First-principles data

1. otherwise Cl-covered Si(001)-2×1, reaction Ga(CH3)3(g) → Ga(CH3)2* + CH3* (dissociative adsorption) at the two atoms of one dimer (bare Si and bare Si), 2.36 nm² cell: r2SCAN+rVV10 change in the cell's outward dipole (with the products adsorbed, from the surface before the step) 0.35 e Å
2. Ge(100)-(2×1), with one H on each dimer atom, etch step Br2(g) → Br (on a further H) + Br (on the site's own Ge and its neighbour Ge), with the surface's Ge-Ge (the named bond) and Ge-H parted, which frees HBr (the first reaction of Br2 near the Ge-Ge dimer bond of (*Ge)2(*GeH)GeBr), 1.28 nm² cell: r2SCAN+rVV10 change in the cell's outward dipole (at the transition state, from the surface before the step) -0.38 e Å, Hirshfeld charge of the reacting Ge atom (at the transition state) 0.07 e, change in the cell's outward dipole (with the products adsorbed, from the surface before the step) -0.30 e Å
3. amorphous SiO₂ with a surface F coverage of 4.1 nm⁻², etch step (*O)2SiF2 + CHF3(g) → (*O)SiF3 + *OCHF2 (CHF3 breaking the Si-O back bond; once the site has reacted with 1 HF), Si site with initial bond lengths Si-F 1.56, 1.57 Å and Si-O 1.60, 1.60 Å, breaking the 1.60 Å bond, 1.45 nm² cell: r2SCAN+rVV10 (remark: one patch of a glass that a learned potential made; one site of one small amorphous model; the surface is metastable, as it has a lower form) change in the cell's outward dipole (at the transition state, from the surface before the step) 0.95 e Å, change in the cell's outward dipole (with the products adsorbed, from the surface before the step) 0.06 e Å